Simulation summary

Formula	Space group	System	Functional	Remark	Result
interstitial hydrogen near the interface between amorphous Al2O3 and the underlying amorphous SiO2	-	0.7 Å from interface 1 in a-SiO2, bonded to 1 O for q = +1 and to 2 Al for q = -1	HSE06	one site in one model; a metastable level; this method missed its lab check	+1/0 trap level above the valence band edge of amorphous Al2O3 5.32 eV; CTL (+1/0) depth below the a-Al2O3 CBM 0.12 eV; +1/0 trap level above the valence band edge of amorphous SiO2 5.84 eV; CTL (+1/0) depth below the a-SiO2 CBM 1.63 eV
amorphous ternary oxide containing gallium and zinc in a mole ratio of 1 to 5	-	Zn atom (bonded to 3 O and 1 H; to 4 O without the defect; 1.75 Å from the defect) at an O vacancy holding one H (charge +1; as H on metal; the missing O was bonded to 5 Zn; nearest metals Zn at 2.1 Å, Zn at 2.1 Å, Zn at 2.4 Å, Zn at 2.4 Å and Zn at 2.8 Å)	r2SCAN	not checked against measurements; a learned potential made the glass; without the cell's charged background, about 0.2 eV higher per unit of positive charge; with the core hole its sign may differ	initial-state contribution to the Zn 1s binding energy shift from the average over Zn atoms in the defect-free film 0.78 eV; initial-state ΔBE(Zn 1s) vs. the same atom without the defect 0.37 eV
H loss from cyclo[C(CH2CH)CHCHCHCH]* to the surface, giving cyclo[C(CH2C)CHCHCHCH]* + H*, on Ir(100)	-	-	harmonic transition-state theory on r2SCAN+rVV10//rev-vdW-DF2	the same calculation in rev-vdW-DF2 missed its lab check on barriers	log10(kf/s⁻¹) at 200 °C 7.6; log10(kf/s⁻¹) at 300 °C 8.6; log10(kf/s⁻¹) at 400 °C 9.3; log₁₀(k_−1/s⁻¹), reverse step, per site with θ = 1 for each reacting adsorbate, T = 300 °C 5.4
amorphous ternary oxide containing gallium and zinc in a mole ratio of 2 to 1	-	Ga atom (bonded to 4 O; 3.65 Å from the defect) at an O vacancy (charge 0; the missing O was bonded to 2 Ga and 2 Zn; nearest metals Zn at 2.1 Å, Ga at 2.2 Å, Ga at 2.2 Å, Zn at 2.3 Å and Ga at 3.5 Å)	r2SCAN	such values missed their lab check; a learned potential made the glass	⁷¹Ga quadrupole coupling constant (C_Q) -12.4 MHz; asymmetry parameter η of the electric field gradient tensor 0.43
β-Si3N4(0001) with 6.0 NH2 and 6.0 NH per nm²	-	band of the antisymmetric N-H stretch of weakly hydrogen-bonded NH2 bonded to Si (one mode per cell) at the reacting site after the step N-H* + Hf(NEtMe)4 → N-Hf(NEtMe)3* + HNEtMe, 1.5 nm² cell	rev-vdW-DF2	the product may have lower forms	average length of the stretching bonds 1.021 Å
oxidation of the Ge–Ge bond in the germanium cluster model GeH2(GeH3)–GeH3 by HO2⁻ in aqueous solution	-	6 additional explicit water molecules, 1 M etchant, single-step oxidation	ωB97M-V/C-PCM//B3LYP-D4	this method missed its lab check; probably too high, as this functional overestimates saddles with a long O-O bond; ωB97M-V's barriers for Ge and SiGe are far above those from measured etch rates	activation free energy at 25 °C (largest rise from the reactants or any earlier minimum) 122.0 kJ mol⁻¹; log10 k (Eyring, per bond, k in s⁻¹, 25 °C, 1 M etchant) -8.6
alpha-alumina	R-3c, no. 167	vacancy-N pair (Va_O–N_O), M_tot = 1 μ_B at q = 0, M_tot = 0 μ_B at q = -1	DD-r2SCAN	-	(0/−1) charge transition level above the VBM 5.90 eV; (0/−1) charge transition level below the CBM 4.25 eV
amorphous ternary oxide containing indium and zinc in a mole ratio of 1 to 5	-	Zn atom (bonded to 4 O; 3.77 Å from the defect) at an O vacancy (charge +2; the missing O was bonded to 2 In and 2 Zn; nearest metals In at 2.4 Å, In at 2.5 Å, Zn at 2.6 Å, Zn at 2.6 Å and Zn at 3.4 Å)	r2SCAN	not checked against measurements; a learned potential made the glass; without the cell's charged background, about 0.2 eV higher per unit of positive charge; with the core hole its sign may differ	initial-state contribution to the Zn 1s binding energy shift from the average over Zn atoms in the defect-free film 0.09 eV; initial-state ΔBE(Zn 1s) vs. the same atom without the defect 0.13 eV
m-HfO2(001) on a-SiO2	-	O atom (bonded to 1 O at 1.44 Å, 1 Hf at 2.06 Å and 1 Y at 2.44 Å; bonded to the added Y; 0.6 Å into the monoclinic HfO2 from the interface) at Y on Hf's site (charge +1; 1.0 Å into the monoclinic HfO2 from the interface) in a stack	r2SCAN ΔSCF on HSE06 geometries	atoms' shifts narrowly missed their lab check; one small model of the interface; a final state kept from drawing electrons into an empty level	O 1s XPS chemical shift from the mean line inside the monoclinic HfO2 layer of the defect-free stack 2.64 eV
hydroxylated α-cristobalite SiO2(101) (single silanols, 4.9 OH/nm²)	-	reaction O-H* + BH3 → O-BH2* + H2 (first ligand exchange), calculated in a cell of 1.63 square nanometers	transition-state theory on HSE06-D3(BJ)//r2SCAN+rVV10	r2SCAN+rVV10 missed its lab check on barriers	decadic logarithm of the rate of passage over the barrier (s⁻¹ per empty site) starting from gas at 1 Torr and 200 °C 0.9; decadic logarithm of the rate of passage over the barrier (s⁻¹ per empty site) starting from gas at 1 Torr and 300 °C 0.9; decadic logarithm of the rate of passage over the barrier (s⁻¹ per empty site) starting from gas at 1 Torr and 400 °C 0.9; base-10 logarithm of the forward reaction rate constant (s⁻¹) from the adsorbed complex at 100 °C 0.3; base-10 logarithm of the forward reaction rate constant (s⁻¹) from the adsorbed complex at 200 °C 2.7; base-10 logarithm of the forward reaction rate constant (s⁻¹) from the adsorbed complex at 300 °C 4.3
GaP:Si (F-43m, N_Si = 3.9×10²⁰ cm⁻³, 1.56% of P sites)	-	neutral dopants arranged periodically, fixed undoped r2SCAN cell, without spin-orbit interaction	LAK on r2SCAN geometries	the same calculation in HSE06 missed its lab check	optical effective mass of the undoped host at the same hole concentration in the rigid-band approximation 0.473 m_0; unscreened Drude plasma frequency of the pure host with equivalent rigid-band hole doping 1.06 eV
F-covered Ge(111) with one adatom bound to each topmost Ge	-	etch step (*Ge)GeF3 + H2O(g) → *GeH + GeF3(OH)(g) (H2O breaking the last Ge-Ge back bond; once the site has reacted with 2 F2), computational cell spanning 1.25 nm² in the surface plane	r2SCAN+rVV10	an adsorbed atom starts beneath the surface; may include the relief of strain in an etched pit; other bonds change too	zero-point vibrational energy (ZPVE) correction to the reaction energy, with reactants and products at infinite separation -0.04 eV
tetragonal niobium trialuminide	I4/mmm, no. 139	Pt on the Nb site, rich limits from the elemental reference phases or the onset of spontaneous vacancy formation, neglecting secondary compound phases	RPBE on r2SCAN geometries	not checked against measurements	defect formation energy of dissolved Pt, Nb-rich chemical potentials, bulk Pt reference 0.31 eV; defect formation energy of dissolved Pt, Al-rich chemical potentials, bulk Pt reference -1.37 eV
gaseous CoCp(OH2)	-	name: aqua(cyclopentadienyl)cobalt	CCSD(T)//ωB97X-D3(BJ)	not checked against measurements; spin-contaminated	adiabatic electron affinity (AEA) for forming the rearranged anion 1.43 eV; anion vertical detachment energy (after anion rearrangement) 1.57 eV
amorphous In2O3	-	O atom (bonded to 3 In at 2.09 to 2.17 Å), defect-free, quenched sample 5	HSE06 on r2SCAN geometries	such values missed their lab check; a learned potential made the glass	NQCC C_Q for ¹⁷O 4.23 MHz
P out-diffusion at the Pt(111) surface	-	areal density 2.1 P atoms/nm², from the strongest binding site no more than 2.15 Å below the surface to the strongest one on it	RPBE on rescaled rev-vdW-DF2 geometries	not checked against measurements; the highest saddle may be that of a move along the surface	overall activation barrier Ea (not ZPE-corrected) 0.43 eV
monoclinic hafnium oxide	-	W-Sn pair (W_Hf–Sn_Hf), charge 0, spin 1, about C1 symmetry, nucleus: Hf with 7 O at 2.05 to 2.24 Å, 3.56 Å from the atom with the most spin, mean of 2 alike	DD-PBE0 on HSE06 geometries	-	spin density integrated over the atom's Voronoi cell 0.003 electrons
reaction HfCp2Cl2* + SiI3* → HfCp2Cl* + SiClI3* on Si-terminated HfSi(210) (axes b < c < a)	-	-	harmonic transition-state theory on rev-vdW-DF2	this method missed its lab check on barriers; an adsorbate has partly split; a pose with a barely broken bond is lower; only an estimate, as no saddle converged	log₁₀(k_−1/s⁻¹), reverse step, per site with θ = 1 for each reacting adsorbate, T = 300 °C 4.5
aqueous Hf–O cleavage intermediate of Hf(OH)F2-OHf(OH)3 (cluster model for HfO2) with HCl as the attacking reagent	-	3 further explicit waters, etchant at 1 mol/L, its parts already together, a path on which the metal first binds the new group; at this point: with the bond whole and a new group other than water on the metal	B3LYP-D4/C-PCM	-	r(Hf–O_leaving) 2.150 Å; Hf–Cl distance to the incoming group 2.549 Å; angle subtended at the central atom by the added group and the leaving group 89 degrees
trigonal Al3Ni2	P-3m1, no. 164	D5₁₃ structure, (11-20)[0001] shear, all other stress components relaxed	r2SCAN	the indices depend on the axes' setting, which may be turned 180° about c from the usual one	lowest phonon frequency at 17.5% shear strain (small-supercell wavevectors, translational modes excluded, negative if imaginary) 3.12 THz
a bilayer of GaSe-type In2SeTe (Se-In-In-Te from the bottom) sliding from AbbA BccB to AbbA CaaC stacking	-	sites lettered from the bottom, anions in capitals	LDA	not checked against measurements; the LDA lacks long-range dispersion	interlayer binding energy (in AbbA BccB stacking) 11.12 meV/Å²
rhombohedral lanthanum aluminate	-	Ti on the Al site, M_tot = 0 μ_B at q = +1, M_tot = 1 μ_B at q = 0	HSE06	-	(+1/0) charge transition level above the VBM 4.04 eV; (+1/0) charge transition level below the CBM 1.43 eV
reaction Pt(CH3)3(Cp)* → Pt(CH3)2(Cp)* + CH3* on Si-terminated PtSi(011) (axes b < a < c) precovered with 3.8 CH3 per nm²	-	1.58 nm² of surface per periodic cell	optB88-vdW//rev-vdW-DF2	the same calculation in rev-vdW-DF2 missed its lab check on clean surfaces' barriers; the saddle is mainly another motion than the bond's breaking; it binds differently on the clean surface	change in transition-state energy from the clean surface, with both energies relative to the gas -0.39 eV
0.5 ML O(3-fold hollow)/W(110)-(2×1)	-	adsorbed product of the step NH3 → NH2* + H* (NH3 dissociates at a bond to H), adsorbate coverage of 0.88 per nm²	r2SCAN on r2SCAN+rVV10 geometries	the product may have lower forms	work function with the adsorbate present 4.82 eV
clean (001)-oriented C54 TiSi2 surface	-	surface Ti atom (bonded to 8 Si, and to Cl and Mo of the adsorbate; level with the adsorbate-free surface's top heavy atom; one of 2 alike) beside intact adsorbed MoCl5, adsorbate coverage of 0.64 per nm²	RPBE ΔSCF on r2SCAN+rVV10 geometries	its lab check passed, but had no case like this; the thin slab distorts; the surface is metastable, as it has a lower form; at best metastable, as a reacted form is lower	Ti 2p3/2 CLS relative to the substrate component 0.63 eV
clean Ta(110)	-	ordered monolayer of the alcohol C18H38O (R-OH → RO* + ½ H2, R = octadecyl), areal density 5.21 nm⁻², 2-molecule supercell	optB88-vdW on rev-vdW-DF2 geometries	not checked against measurements; noisy by about 0.05 eV	WF of the uncoated surface 4.99 eV
amorphous ternary oxide containing indium and gallium in a mole ratio of 1 to 5	-	In atom (bonded to 6 O at 2.13 to 2.60 Å), no defects, quench #6	HSE06 on r2SCAN geometries	such values missed their lab check, which had only other elements; a learned potential made the glass	¹¹⁵In nuclear quadrupole coupling constant (C_Q) -189 MHz
amorphous GeS2	-	reaction Ge-S + NH3 → Ge-NH2 + H-S of one molecule with one Ge-S bond, at one 2.42 Å bond picked for a low product, with the attacked Ge bonded to 2 S, and the leaving S to 2 Ge at an angle of 89° to the bond	PBE0-D3(BJ) on r2SCAN+rVV10 geometries	a learned potential made the glass	calculated electronic gap of the cell at k = 0 before the gas molecule enters 3.00 eV; calculated cell bandgap at the Γ point with the molecule adjacent, prior to reaction 3.06 eV
Σ5 (310)[001] symmetric tilt grain boundary in CsCl-type NiAl	-	uniaxial tensile strain along the GB normal, no Poisson contraction, 0 K, 112-site bicrystal, narrowest width 5.7 Å, GB separation 13 Å, cutoff energy 450 eV	RPBE	not checked against measurements; usually a few % past an instability	ideal tensile strength (ITS, max. normal stress) 17.5 GPa
O vacancy with added 2 H near the interface of SiO2 on Si(001) (model 3)	-	within non-crystalline SiO2, 5.6 Å from interface no. 1	TASK	one site in one model; shallow levels aren't counted; includes a wider rearrangement of the stack	charge state stable for all Fermi levels in the Si band gap 0.00 e
reaction AlH(CH3)2* → AlH(CH3)* + CH3* on Al-terminated γ-TiAl(110) precovered with 4.4 N(CH3)2 per nm²	-	1.37 nm² of surface per periodic cell	rev-vdW-DF2	this method puts whole depositions too far uphill; the layer rearranges into a higher form than its reference, and a lower one may exist; an adsorbed state may be short-lived	reaction energy E_rxn, non-interacting separate adsorbates -0.86 eV
clean Rh(111)	-	band of the symmetric C-H stretch of CH3 bonded to three Rh (one mode per cell) at the reacting site after the step InMe3 → InMe2* + Me*, cell covering 1.0 square nanometres	r2SCAN+rVV10	such values missed their lab check in r2SCAN+rVV10; the product may have lower forms	harmonic frequency 2757 cm⁻¹; anharmonic frequency (Morse estimate) 2609 cm⁻¹; ω_harm (D in place of H) 1976 cm⁻¹